First-principles data

compound & space group & theory & V/N [Å3/atom] \\
\hline
cubic YW₄Cu₃O₁₂ & Im3̄ & SevenNet-l3i5 (machine-learned potential) & 12 \\